Calculated properties

Compound & Symmetry & Case & Functional & Remark & Surface energy [J m-2] & measured \\
\hline
sodium acid fluoride & Pnnm & (001) surface plane, t_film = 10.3 Å & BLYP & doubtful: it includes the strain energy of another functional's geometry & 0.25 & - \\
BiIrSb & P2_1/c & (100) surface plane, t_film = 6.1 Å & DFT-HSE06 & doubtful: it includes the strain energy of another functional's geometry & 0.92 & - \\
ferrous niobate & C2/m & (010) surface plane, t_film = 3.7 Å & DFT-r2SCAN & - & 0.76 & - \\
GaPt2Zr2 & C2/c & (100) surface plane, t_film = 8.8 Å & DFT-HSE06 & doubtful: it includes the strain energy of another functional's geometry & 1.97 & - \\
alpha-titanium & - & (10-11) surface plane, t_film = 19.8 Å & SevenNet-l3i5 (machine-learned potential) & - & 1.07 & Ti (P63/mmc): mean surface energy = 1.7 J/m² \\
SnCuAuAg & P2_1/m & (100) surface plane, t_film = 10.2 Å & BLYP & doubtful: it includes the strain energy of another functional's geometry & 0.05 & - \\
ordered Sc0.6Ga0.4N & Immm & (010) surface plane, t_film = 8.9 Å & r2SCAN+SOC & doubtful: it includes the strain energy of another functional's geometry & 1.08 & - \\
ordered Hg0.5Zn0.5Se & Pna2_1 & (100) surface plane, t_film = 14.3 Å & DFT-HSE06 & - & 0.21 & - \\